Computed values

an α-In2Se3-type monolayer of Ga2Se3 (at +4% biaxial strain, uniform polarization reversal at fixed lattice, starting with the fourfold metal below and sixfold above, s is the path length over all atoms) was studied in r²SCAN+rVV10 (remark: not checked against measurements), where its energy relative to the start at s = 0.29 Å equals 3.6 meV per 5-atom cell, its energy relative to the start at s = 0.58 Å equals 10.5 meV per 5-atom cell, its energy relative to the start at s = 0.78 Å equals 12.5 meV per 5-atom cell, its energy relative to the start at s = 1.12 Å equals 5.8 meV per 5-atom cell, its energy relative to the start at s = 1.45 Å equals -11.5 meV per 5-atom cell and its energy relative to the start at s = 1.79 Å equals -30.5 meV per 5-atom cell.